bare (0001) face of ruthenium, reaction SiH3(nBu) → SiH2(nBu)* + H* (SiH3(nBu) = butylsilane), 1.01 nm² cell by RPBE//r2SCAN+rVV10 (remark: not checked against measurements; other bonds change too) → reaction energy from the separated reactants to the adsorbed products -2.18 eV